First-principles data

Compound, Space group, Method, Result
C22H16AgN2O8S8, P-1, r2SCAN+rVV10, imaginary part of the interband dielectric function at 0.5 eV 0.35; imaginary part of the interband dielectric function at 0.75 eV 0.37; imaginary part of the interband dielectric function at 1 eV 0.01; imaginary part of the interband dielectric function at 1.25 eV 1.2; imaginary part of the interband dielectric function at 1.5 eV 2.5; imaginary part of the interband dielectric function at 2 eV 0.05
La3Al4Sn2, P-62m, DFT-r2SCAN, imaginary part of the interband dielectric function at 0.5 eV 52; imaginary part of the interband dielectric function at 0.75 eV 36; imaginary part of the interband dielectric function at 1 eV 38; imaginary part of the interband dielectric function at 1.25 eV 44; imaginary part of the interband dielectric function at 1.5 eV 35; imaginary part of the interband dielectric function at 2 eV 30
Al4GaPd2, R-3m, DFT-r2SCAN, imaginary part of the interband dielectric function at 0.5 eV 43; imaginary part of the interband dielectric function at 0.75 eV 46; imaginary part of the interband dielectric function at 1 eV 33; imaginary part of the interband dielectric function at 1.25 eV 25; imaginary part of the interband dielectric function at 1.5 eV 20; imaginary part of the interband dielectric function at 2 eV 9.4
Al3Cu2IrZr3, P-62m, DFT-r2SCAN, imaginary part of the interband dielectric function at 0.5 eV 41; imaginary part of the interband dielectric function at 0.75 eV 32; imaginary part of the interband dielectric function at 1 eV 31; imaginary part of the interband dielectric function at 1.25 eV 29; imaginary part of the interband dielectric function at 1.5 eV 25; imaginary part of the interband dielectric function at 2 eV 21
Mg2ScNb3N6, C2/m, DFT-r2SCAN, imaginary part of the interband dielectric function at 0.5 eV 19; imaginary part of the interband dielectric function at 0.75 eV 10; imaginary part of the interband dielectric function at 1 eV 17; imaginary part of the interband dielectric function at 1.25 eV 16; imaginary part of the interband dielectric function at 1.5 eV 7.2; imaginary part of the interband dielectric function at 2 eV 2.5
AlFe3Sc2, P6_3/mmc, DFT-r2SCAN, imaginary part of the interband dielectric function at 3 eV 13; imaginary part of the interband dielectric function at 5 eV 6.8
BiCuPd2, Fm-3m, DFT-r2SCAN, imaginary part of the interband dielectric function at 3 eV 15; imaginary part of the interband dielectric function at 5 eV 6.7
Bi2InZr4, I-42d, DFT-r2SCAN, imaginary part of the interband dielectric function at 3 eV 12; imaginary part of the interband dielectric function at 5 eV 10
AlGaLa2Ni4, P-3m1, DFT-r2SCAN, imaginary part of the interband dielectric function at 3 eV 11; imaginary part of the interband dielectric function at 5 eV 6.9
BaLaMg2Sn2, P-3m1, DFT-r2SCAN, imaginary part of the interband dielectric function at 0.5 eV 23; imaginary part of the interband dielectric function at 0.75 eV 18; imaginary part of the interband dielectric function at 1 eV 13; imaginary part of the interband dielectric function at 1.25 eV 18; imaginary part of the interband dielectric function at 1.5 eV 17; imaginary part of the interband dielectric function at 2 eV 15
Pt6Y5, Cmmm, DFT-r2SCAN, imaginary part of the interband dielectric function at 0.5 eV 43; imaginary part of the interband dielectric function at 0.75 eV 38; imaginary part of the interband dielectric function at 1 eV 27; imaginary part of the interband dielectric function at 1.25 eV 21; imaginary part of the interband dielectric function at 1.5 eV 17; imaginary part of the interband dielectric function at 2 eV 15
Y5AgS4, C2/m, DFT-r2SCAN, imaginary part of the interband dielectric function at 3 eV 3.5; imaginary part of the interband dielectric function at 5 eV 4.4